{"compound": "orthorhombic Hf2Al", "space_group": "Cmcm", "method": "hybrid DFT (HSE06)", "lowest ω_opt(Γ) (< 0 if imaginary) [cm⁻¹]": 74.67}
{"compound": "trigonal Co5Ni2Si2Ge2", "space_group": "P3m1", "method": "MACE-MPA-0 (machine-learned potential)", "lowest ω_opt(Γ) (< 0 if imaginary) [cm⁻¹]": 76.91}
{"compound": "triclinic C3H6Cl6Si3", "space_group": "P-1", "system": "at 0.5 GPa", "method": "rVV10", "lowest ω_opt(Γ) (< 0 if imaginary) [cm⁻¹]": 45.53}
{"compound": "tetragonal Y4AlS3", "space_group": "I4/mmm", "method": "hybrid DFT (HSE06)", "lowest ω_opt(Γ) (< 0 if imaginary) [cm⁻¹]": 101.7}